Calculated properties

atomic N adsorbed on hydroxylated monoclinic ZrO2(-111), with 2.3 terminal OH, 2.3 bridging OH and 2.3 H2O per nm², coverage 0.75 per nm², reacted: NOH2 (with H2O from the surface, on Zr)
functional: RPBE-D3//r²SCAN+rVV10
remark: not checked against measurements; other products may be lower
energy of reactive adsorption from the gas phase, negative for exothermic adsorption: -2.15 eV

N2H4 on the clean bixbyite In2O3(111) surface, coverage 0.56 per nm², reacted: split into N2H2 (unbound) and 2 × H (on O), 2 N-H bonds opened
functional: rev-vdW-DF2//r²SCAN+rVV10
remark: electrons probably enter the slab's conduction band, so it's sensitive to the cell and method; other products may be lower
energy of reactive adsorption from the gas phase, negative for exothermic adsorption: -1.26 eV

trifluoroacetylacetone (enol) adsorbed on Si(111), with one H on each top Si atom, coverage 0.87 per nm², reacted: C5H6O2F3 (with H from the surface, on Si), 1 O-H bond opened and 1 O-H bond formed
functional: HSE06-D3//r²SCAN+rVV10
remark: not checked against measurements; other products may be lower
energy of reactive adsorption from the gas phase, negative for exothermic adsorption: -1.49 eV

atomic N adsorbed on AlN(10-10), with one NH2 on each top Al and one H on each top N, coverage 1.08 per nm², reacted: N2H2 (with NH2 from the surface, on Al)
functional: rev-vdW-DF2//r²SCAN+rVV10
remark: not checked against measurements; other products may be lower
energy of reactive adsorption from the gas phase, negative for exothermic adsorption: -2.84 eV

Ti(NMe2)4 adsorbed on hydroxylated rutile SnO2(110), with 4.7 terminal OH and 4.7 bridging OH per nm², coverage 0.78 per nm², reacted: TiC8H25N4 (with H from the surface, on O)
functional: HSE06-D3//r²SCAN+rVV10
remark: not checked against measurements; depends on the slab's thickness; other products may be lower
energy of reactive adsorption from the gas phase, negative for exothermic adsorption: -1.73 eV

EtSH adsorbed on bare tetragonal W2N(001), of the β-Mo2N type, coverage 0.68 per nm², reacted: split into C2H5S (on W) and H (on W), 1 S-H bond opened
functional: vdW-DF2
remark: the same calculation in r2SCAN+rVV10 missed its lab check; the surface is metastable, as it has a lower form; other products may be lower
energy of reactive adsorption from the gas phase, negative for exothermic adsorption: -2.41 eV

MoF6 on hydroxylated wz-ZnO(10-10) (3.0 terminal OH, 3.0 bridging OH, 3.0 H2O per nm²), coverage 0.75 per nm², reacted: MoOF6 (with O from the surface, on Zn)
functional: ωB97M-V//r²SCAN+rVV10
remark: not checked against measurements; other products may be lower
energy of reactive adsorption from the gas phase, negative for exothermic adsorption: -2.58 eV

OH adsorbed on amorphous Ta2O5 with 4.7 OH per nm², coverage 0.79 per nm², reacted: OH2 (with H from the surface, unbound)
functional: rev-vdW-DF2//r²SCAN+rVV10
remark: not checked against measurements; one small patch, and a learned potential made the glass; the surface is metastable, as it has a lower form; other products may be lower
energy of reactive adsorption from the gas phase, negative for exothermic adsorption: -1.52 eV